compound; system; theory; remark; result
wurtzite CoO(0001) with 5.7 bridging OH per nm² (a model of native cobalt oxide); "reaction Ru(EtCp)2 → C14H17Ru* + H* (by C-H scission; Ru(EtCp)2 = bis(ethylcyclopentadienyl)ruthenium) at a full inhibitor layer of acetic acid (bound by AcOH + OH* → C2H3O2* + H2O; 5.7 per nm²), 1.40 nm² cell"; rev-vdW-DF2//r²SCAN+rVV10; "not checked against measurements; this method nearly closes the oxide's gap"; reaction energy from the separated reactants to the adsorbed products 1.86 eV
polar dissociation of an isolated Al(CF3)2 molecule to Al(CF3)⁺ and CF3⁻ by electron impact; -; CCSD(T)//ωB97X-D3(BJ); not checked against measurements; 0 K thermochemical limit for the reaction 8.60 eV
gas-phase reaction Si(NEt2)4 + H2S → Si(NEt2)3(SH) + HNEt2; -; PBE0-D3(BJ); -; "absolute value of the TS imaginary frequency 106 cm-1; r‡(S···H), breaking 2.203 angstrom; r‡(Si···N), breaking 2.043 angstrom; r‡(N···H), forming 1.027 angstrom; r‡(Si···S), forming 2.660 angstrom"
gas-phase dissociative ionization e⁻ + SiMe2F → SiMe2 + F⁺ + 2 e⁻; -; PBE0-D3(BJ)//ωB97X-D3(BJ); not checked against measurements; 0 K thermochemical limit for the reaction 22.97 eV